Calculated properties

We ran DFT-r2SCAN on a (101)-oriented U$_2$SbN$_2$ surface (space group No. 139) (7.3 Å film) and found that its D(E) averaged from about 0.2 eV below to about 0.2 eV above E$_F$ is 0.622 states/eV per atom, its electron spin polarization in an energy window around E$_F$ is 90.54 % and its highest spin magnetic moment among all atomic sites is 1.703 μB.
We ran DFT-PBEsol on neutral antisite platinum on the yttrium sublattice in strontium yttrium platinum phosphide SrYPt$_2$P$_2$ (space group No. 164) (24-atom cell) and found that its D(E) averaged from about 0.4 eV below to about 0.4 eV above E$_F$ is 0.415 states/eV per atom.
When the (110) surface of RbSiH3 (space group P21/m) (14.0 Å film) is calculated with PBEsol+D3(BJ), the electron affinity (EA) is 1.91 eV.
When a 2D slab of magnesium bismuth fluoride MgBi$_2$F$_{12}$ (space group No. 2) (2 layers) is calculated with r2SCAN+D3(BJ), the cleavage energy E$_{cl}$ is 0.28 J/m^2.
We ran RS-DDH on a neutral H interstitial in BaSrAl4O8 (space group Imm2) (28-atom cell) and found that its calculated largest E$_g$ near the Fermi energy is 4.780 eV, its calculated energy separation between the highest filled and lowest empty states is 2.120 eV, its net spin magnetization integrated over the cell is 1 μB and its highest spin magnetic moment among all atomic sites is 0.111 μB.
We ran WC on the (001) surface of RbBS3 (space group P21/c) (11.2 Å film) and found that its E$_{vac}$ − E$_{VBM}$ is 4.56 eV.
We ran r2SCAN+rVV10 on a (0001)-oriented surface of Ni-Au-In compound Ni$_3$Au$_2$In$_2$ (space group No. 166) (6.7 Å film) (remark: doubtful) and found that its D(E) averaged from about 0.2 eV below to about 0.2 eV above E$_F$ is 0.540 states/eV per atom.
We ran DFT-HSE06 on a zinc-on-iron substitution in cubic perovskite SrFeO$_3$ (1 in 8) (remark: doubtful) and found that its ΔE$_{sub}$ is 2.36 eV.
When Li2Ta3N5 (space group C2/m) is calculated with HSEsol, the D(E) averaged from about 0.4 eV below to about 0.4 eV above E$_F$ is 0.119 states/eV per atom.
We ran optB88-vdW on a rhenium-on-copper substitution in delafossite CuAlO$_2$ (space group No. 166) (1 in 16) and found that its calculated largest E$_g$ near the Fermi energy is 0.708 eV and its calculated energy separation between the highest filled and lowest empty states is 0.000 eV.
We ran DFT (LDA) on the neutral fluorine interstitial in Ga$_2$Al$_3$As$_4$Sb (space group No. 44) (30-atom cell, from the pure elements) (remark: doubtful: it includes the strain energy of another functional's geometry) and found that its formation energy E$_f$ is -3.31 eV.
We ran DFT-PBEsol on a neutral copper monovacancy (next to 2 In and 6 Sn) in Au-Cu-In-Sn compound AuCuInSn$_3$ (space group No. 156) (36-atom cell) and found that its D(E) averaged from about 0.4 eV below to about 0.4 eV above E$_F$ is 0.419 states/eV per atom.
We ran DFT-r2SCAN on As substituting for Te (site 2 of 2) in BaSrTe2 (space group R3m) (1 in 14) and found that its net spin magnetization integrated over the cell is 1 μB.
When a nitrogen-on-oxygen substitution (4-fold site) in NaMnGe$_2$O$_6$ (space group No. 15) (8.33% N) is calculated with PBEsol+DMFT, the maximum PM-phase persistent d-shell moment is 3.939 μB and the max. d-shell μ$_{inst}$ is 4.031 μB.
We ran DFT-r2SCAN on a (110)-oriented surface of Ti-Mn-Rh compound Ti$_4$MnRh$_3$ (space group No. 123) (8.4 Å film) and found that its D(E) averaged from about 0.2 eV below to about 0.2 eV above E$_F$ is 0.752 states/eV per atom.
We ran PET-OMat-S (machine-learned potential) on a (100)-oriented Tl$_2$MnSiSe$_4$ surface (space group No. 121) (7.9 Å film) (remark: not the ground state) and found that its E$_{surf}$ is 0.11 J/m^2.
We ran DFT-HSE06 on the yttrium scandium gallium nitride YSc$_5$Ga$_2$N$_8$ (space group No. 8) and found that its calculated largest E$_g$ near the Fermi energy is 1.630 eV and its calculated energy separation between the highest filled and lowest empty states is 1.630 eV.
When the (001) surface of ZrMnGe (space group I4/mmm) (13.5 Å film) is calculated with r2SCAN+rVV10, the E$_{surf}$ is 1.86 J/m^2.
When neutral interstitial hydrogen in CsB$_3$H$_8$ (space group No. 63) (72-atom cell, from the pure elements) is calculated with DFT (LDA) (remark: doubtful: it includes the strain energy of another functional's geometry), the formation energy E$_f$ is 2.15 eV.
When neutral antisite copper on the zinc sublattice (next to 7 Cu, 1 Pt and 4 Zn) in Pt-Cu-Zn compound PtCu$_5$Zn$_6$ (space group No. 71) (36-atom cell) is calculated with DFT-PBEsol, the average outward displacement of the defect's nearest neighbors is -0.019 Å and the displacement d$_{max}$ of the most displaced host atom is 0.045 Å.
When the cesium rubidium silver bromide CsRbAg$_2$Br$_6$ (space group No. 119) is calculated with r2SCAN+D3(BJ), the D(E) averaged from about 0.4 eV below to about 0.4 eV above E$_F$ is 0.234 states/eV per atom.
When the niobium selenide Nb$_3$Se (space group No. 223) is calculated with DFT-r2SCAN, the B$_0$ is 173 GPa.
When YV6Sn6 (space group P6/mmm) is calculated with OFR2, the D(E) averaged from about 0.4 eV below to about 0.4 eV above E$_F$ is 0.614 states/eV per atom.
When a (110)-oriented surface of Mg-Rh-Ni compound Mg$_4$RhNi (space group No. 123) (8.8 Å film) is calculated with TM, the workfunction is 4.05 eV.
When a (110)-oriented surface of Fe-Ir-Al compound Fe$_4$IrAl$_5$ (space group No. 123) (4.1 Å film) is calculated with DFT-r2SCAN, the magnetization M is 1.04 μ_B/atom.
When a magnesium-on-silver substitution (next to 12 Ag) in Au-Ag compound AuAg$_7$ (space group No. 225) (1 in 28) is calculated with DFT-HSE06, the ΔE$_{sub}$ is -0.60 eV.
When Mo$_2$S$_2$SeTe (space group No. 8) is calculated with HSE06+D3, the calculated smallest valence-to-conduction band gap at the same k-point is 1.761 eV.
We ran r2SCAN+D3(BJ)+SOC on a gold-on-platinum substitution in V-Pt-In compound V$_6$PtIn (space group No. 200) (1 in 4) (remark: doubtful: it includes the strain energy of another functional's geometry) and found that its ΔE$_{sub}$ is 1.50 eV.
We ran DFT-r2SCAN on Ga substituting for Cd in chalcopyrite CdSiAs2 (space group I-42d) (1 in 10) and found that its ΔE$_{sub}$ is 0.92 eV.
We ran DFT-HSE06 on a scandium-on-hafnium substitution in barium hafnium telluride Ba$_2$HfTe$_4$ (space group No. 11) (1 in 4) (remark: doubtful: it includes the strain energy of another functional's geometry) and found that its ΔE$_{sub}$ is 0.19 eV.
When K$_2$Sn$_4$Se$_5$S$_3$ (space group No. 1) is calculated with DFT-PBEsol (remark: doubtful), the directional harmonic mean hole mass ⟨1/m$_h$*⟩⁻¹ is 2.224 m_0.
When a (100)-oriented Zn$_4$STe$_3$ surface (space group No. 121) (8.8 Å film) is calculated with DFT-PBEsol, the electron affinity (EA) is 4.12 eV.